First-principles data

AgMg3La4 (P4/mmm) was studied in r2SCAN, where its formation enthalpy equals -0.16 eV per atom.

Within r²SCAN+rVV10, Rb3SmTm2S6 (C2/m) is found to have a formation enthalpy of -2.17 eV per atom.

Within r²SCAN+rVV10, ordered YAgTe0.5Se1.5 (Cm) is found to have a formation enthalpy of -1.33 eV per atom.

Within r²SCAN+U, NiHgAgF6 (C2/c) is found to have a formation enthalpy of -1.71 eV per atom.

Na3CoMn3S8 (R-3m) was studied in r2SCAN, where its formation enthalpy equals -0.97 eV per atom.

Sn2Zr (Fddd) was studied in r2SCAN, where its formation enthalpy equals -0.43 eV per atom.

SnAg2Ca (Fm-3m) was studied in r2SCAN, where its formation enthalpy equals -0.34 eV per atom.

Within r2SCAN, Au3Ba4Ge (Pmm2) is found to have a formation enthalpy of -0.72 eV per atom.